Calculated properties

With DFT-HSE06, we obtain for a neutral molybdenum vacancy (V_Mo) (next to 2 S, 1 Se and 3 Te) in a sheet of Mo4SeS3Te4 (supercell of 36 atoms) (remark: doubtful) an ionization potential (IP) of 5.77 eV.

With DFT-r2SCAN, we obtain for the (11-20) surface of Sn2SSe (R-3m) (4.1 Å film) an ionization potential (IP) of 5.06 eV.

With HSE06@PBE, we obtain for the body-centered tetragonal ZnO(100) surface (5.5 Å thin film) an ionization potential (IP) of 6.96 eV. In experiments on ZnO (P63mc), the ionisation energy is 7.47 eV.

With DFT-HSE06, we obtain for a sheet of GeBi2Te4 (R-3m) (2 layers) an ionization potential (IP) of 5.17 eV.